Q: What does r2SCAN with independent particles and HSE06's gap, at 589 nm give for monoclinic Ti₂K₂O₅ (C2/m, monoclinic) (gap: HSE06, wavelength: 589, thickness: 500)?
A: The refractive index at 589 nm (for photon energies below the direct gap) is 1.86 and the refractive-index anisotropy Δn at 589 nm (when below the direct energy gap) is 0.139.

Task: estimate the r2SCAN with independent particles and r2SCANh's gap, at 589 nm result for Ba3Nb5O14N (Pc) (gap: own, wavelength: 589, thickness: 500).
Answer: refractive index at 589 nm (for photon energies below the direct gap) 2.33 and refractive-index anisotropy Δn at 589 nm (when below the direct energy gap) 0.082